Calculated properties

According to ωB97M-V/SMD//B3LYP-D4, the aqueous cleavage of the V-O bond of VO(OH)2-OVO(OH)2 (a cluster model of V2O5) by H3PO4 (3 further explicit waters, etchant at 1 mol/L, a path on which the metal first binds the new group) (remark: this method missed its lab check; the metal has fewer neighbors than in many solids, so may react far more easily than its film; the metal may hold too few waters; ωB97M-V's barriers on metals are below measured ones; forms with a further bridge, which can be much lower, were left out) has a gas-phase electronic contribution to the activation free energy at 25 °C of -105.8 kJ/mol, a ΔΔG‡_solv (continuum model, 25 °C) of 76.5 kJ/mol, a ZPE contribution to ΔG‡ at 25 °C of 13.3 kJ/mol, a thermal contribution to the activation enthalpy (excluding zero-point energy) at 25 °C of -5.2 kJ/mol and a ΔG‡ − ΔH‡ at 25 °C (entropic term, −TΔS‡) of 70.4 kJ/mol.

According to DFT (r2SCAN), the Σ41 (338)[1-10] symmetric tilt grain boundary in bcc Ta (remark: may depend on the cell's size) has a nearest-neighbor Ta-Ta distance (shortest) of 2.54 angstrom.

At the scalar-relativistic Hartree-Fock level, an isolated pair of neutral Na atoms (lowest electronic state found, head-on collision, by centre-of-mass energy) (remark: not checked against measurements) shows a minimum internuclear distance at a collision energy of 1 eV of 2.149 angstrom, a minimum internuclear distance at a collision energy of 3 eV of 1.675 angstrom, a minimum internuclear distance at a collision energy of 10 eV of 1.290 angstrom, a minimum internuclear distance at a collision energy of 30 eV of 1.035 angstrom, a minimum internuclear distance at a collision energy of 100 eV of 0.788 angstrom and a minimum internuclear distance at a collision energy of 300 eV of 0.517 angstrom.

According to DFT (LDA), zinc blende AlN co-doped with 25% Zn and 8.33% W on the cation sites (zero external stress, random alloy modelled by one Al32Zn12W4N48 SQS) (remark: not checked against measurements) has a cell length a of 4.420 angstrom.

At the harmonic transition-state theory on optB88-vdW//rev-vdW-DF2 level, the reaction Ti(N(CH3)2)4* → Ti(N(CH3)2)3* + N(CH3)2* on Si-terminated TiSi(210) (axes b < c < a) (remark: the same calculation in rev-vdW-DF2 missed its lab check on barriers; the barrier may be too low, as DFT didn't follow the whole path) shows a log10 of the forward rate constant in s⁻¹ at 200 °C of 11.9, a log10 of the forward rate constant in s⁻¹ at 300 °C of 11.9, a log10 of the forward rate constant in s⁻¹ at 400 °C of 11.9, a log₁₀(k_−1/s⁻¹), reverse step, per site with θ = 1 for each reacting adsorbate, T = 300 °C of 5.5 and a log10 of the reactive sticking coefficient at 300 °C of 0.0.

At the scalar-relativistic r²SCAN level, a single gas-phase pair of neutral As and Zr atoms (interaction energy as a fraction of the bare internuclear repulsion, lowest state identified) (remark: not checked against measurements; r2SCAN's free Zr atom has a configuration that isn't the lowest in CCSD(T)) shows a ratio of the interatomic potential to the unscreened nuclear Coulomb repulsion at 1 Å of 0.00839, a ratio of the interatomic potential to the unscreened nuclear Coulomb repulsion at 1.1 Å of 0.00603, a ratio of the interatomic potential to the unscreened nuclear Coulomb repulsion at 1.2 Å of 0.00429, a ratio of the interatomic potential to the unscreened nuclear Coulomb repulsion at 1.3 Å of 0.00303, a ratio of the interatomic potential to the unscreened nuclear Coulomb repulsion at 1.4 Å of 0.00212 and a ratio of the interatomic potential to the unscreened nuclear Coulomb repulsion at 1.5 Å of 0.00141.

According to rev-vdW-DF2//r²SCAN+rVV10, the reaction H(g) → H(surface) on initially bare NiSi(010), in the setting Pnma, whose b is the shortest axis, after adsorbing 14.2 H per nm² (1.13 nm² cell) (remark: not checked against measurements; a rebuilt layer, which a real surface needn't reach; the starting surface has a lower form) has a coverage-averaged reaction energy, 0 → this coverage of -2.70 eV.

According to B3LYP-D4/C-PCM with no outer waters, [NbCl5(H2O)](aq) (oct., spin mult. 1) has a length of the O–H bond to the most positive H atom of 0.973 angstrom, a zero-point vibrational energy of 80.6 kJ/mol and a CN(Nb) of 6.